Calculated properties

When CMn₂Tc (Pnma) is calculated with DFT (PBEsol), the theoretical band gap Eg is 0.00 eV.
When LaAu3Zn5 (P4/nmm) (no spin) is calculated with DFT (r2SCAN), the cell volume per atom is 18.2 A^3/atom.
We ran DFT (r2SCAN) on Fe₈Ni (P6₃/mmc) and found that its formation energy from the elements is 0.05 eV atom⁻¹.
When Al₂GaO₆Sc (R3) is calculated with DFT (r2SCAN), the bulk modulus B0 is 221 GPa.
When FeMgTe₃ (P2₁) (ISPIN = 1) is calculated with r2SCAN+rVV10, the formation energy from the elements is -0.37 eV atom⁻¹.
When NaO₆RuSnSr (P2₁) is calculated with hybrid DFT (HSE06), the formation energy from the elements is -1.70 eV atom⁻¹.
We ran r2SCAN+rVV10 on As₄Cu₃Y₂ (P4mm) and found that its cell volume per atom is 17.8 A^3/atom.
We ran r2SCAN+U on CoLi₂O₂ (Ibca) and found that its ρ_calc is 3.53 g/cc and its decomposition energy (negative if stable) is 7 meV atom⁻¹.